First-principles data

Ge(100)-(2×1), with one H on each dimer atom, full inhibitor layer of (dimethylamino)trimethylsilane (bound by SiMe3(NMe2) + H* → SiC3H9* + C2H7N), 1.28 nm² cell, 3.1 molecules per nm²
functional: r²SCAN+rVV10
remark: the full layer is unfavourable at 200 °C and 100 Pa; this layer may not form
mean length of the Si-Ge bonds to the surface: 2.40 Å
mean Bader charge of a molecule's largest adsorbed fragment: 0.26 e
change in the cell's dipole moment from the uninhibited surface (positive if its positive end points outward): 0.63 e Å

gaseous Zn(SH)2, name: bis(sulfanyl)zinc
functional: binary-encounter-Bethe (BEB) theory on Hartree-Fock orbitals with an ωB97M-V threshold
remark: not checked against measurements
total electron-impact ionization cross section at 70 eV: 10.7 Å²
total electron-impact ionization cross section at 100 eV: 10.2 Å²
total electron-impact ionization cross section at 200 eV: 7.95 Å²
total electron-impact ionization cross section at 500 eV: 4.77 Å²
total electron-impact ionization cross section at 1000 eV: 2.96 Å²

C36 TaZn2 (P63/mmc)
functional: r²SCAN+rVV10//rev-vdW-DF2
remark: not checked against measurements
harmonic enthalpy of formation at 298 K: -0.170 eV/atom

gaseous AcOEt, name: ethyl acetate
functional: PBE0-D3(BJ)//ωB97X-D3(BJ)
remark: not checked against measurements; the ion is at best metastable
adiabatic electron affinity (the anion is in loosely held pieces): -0.29 eV

non-crystalline Si3N4 with 4.3 surface NH2 and 4.3 surface NH per square nanometer, reaction Ru(chd)(CO)3 → Ru(chd)(CO)2* + CO (Ru(chd)(CO)3 = tricarbonyl(1,3-cyclohexadiene)ruthenium) at a full inhibitor layer of acetylacetone (enol) (bound by Hacac + NH2* → C5H7O2* + NH3; 3.4 per nm²), less one molecule per cell,, 1.16 nm² periodic slab model
functional: HSE06-D3(BJ)//r²SCAN+rVV10
remark: not checked against measurements; a lower path may exist; from a constrained structure, not a true saddle; its edge-sharing tetrahedra may be unusually reactive; one patch of a glass that a learned potential made; the slab has a lower form
transition-state energy (relative to the separated reactants): 1.77 eV
activation barrier (from the adsorbed state): 2.53 eV
shift of the transition-state energy by the inhibitor (inhibited less uninhibited surface, each at its best site): 0.97 eV

layered hexagonal phase of GaN with an erbium cation fraction of 4.17%, constrained to stay flat, no applied stress, one SQS realization with cell contents Ga46Er2N48
functional: DFT (LDA)
remark: not checked against measurements
energy relative to the wurtzite phase: 448.9 meV per formula unit

Co (cobalt metal) (No. 225), hydrogen interstitial migration, FM spin configuration
functional: RPBE
remark: this method missed its lab check on activation energies
migration barrier for diffusion in three dimensions (without zero-point energy): 0.44 eV
migration barrier for diffusion in three dimensions (with zero-point energy): 0.47 eV

amorphous 3:2:1 indium-gallium-zinc oxide, H atom (of a hydroxyl; nearest O at 0.975 and 1.86 Å; its O has Zn at 2.05 Å (which has 5 O), In at 2.16 Å (6 O), In at 2.63 Å (6 O)) at interstitial H (charge +1; as a hydroxyl; nearest metals Zn at 2.4 Å, Ga at 2.5 Å, In at 2.6 Å, In at 2.9 Å and Ga at 3.0 Å)
functional: DFT (r2SCAN)
remark: such values missed their lab check, which had only other elements; a learned potential made the glass
quadrupole coupling C_Q of ²H: 0.261 MHz
field-gradient asymmetry η: 0.05